Crystal & Symmetry & Functional & Softest optical mode frequency at q = 0 (negative if unstable) [cm-1] \\
\hline
tetragonal InMg2SrGe & I4mm, no. 107 & PET-OMAD-S (machine-learned potential) & 80.42 \\
tetragonal PtCaSi & P4/nmm, no. 129 & MACE-MPA-0 (machine-learned potential) & 71.42 \\